DFT results

Fe3Al [Fm-3m], Sn substituting for Al, 1 in 8
functional: LDA
DOS within ~0.4 eV of E_F: 1.071 states/eV per atom
spin polarisation near the Fermi level: -9.51 %
net spin magnetization integrated over the cell: 43.53 Bohr magnetons
largest atomic spin magnetic moment: 2.326 Bohr magnetons

platinum palladium silicide (PtPdSi2) [Pmn21], Zn-for-Pt substitution, Zn doping level: 12.5%
functional: LAK
DOS within ~0.4 eV of E_F: 0.255 states/eV per atom